Calculated properties

formula	case	theory	remark	mean ICOHP of the intact back bonds to Ni before the modification (lifted surface Al bonded to 2 O of the added atoms) [eV]	mean ICOHP of the intact back bonds to Ni after the modification (lifted surface Al bonded to 2 O of the added atoms) [eV]
O/NiAl(110) with 8.7 O atoms nm⁻² adsorbed on the originally clean surface	0.92 nm² cell	r2SCAN+rVV10	a rebuilt layer, which a real surface needn't reach; from a provisional projection	-1.43	-1.87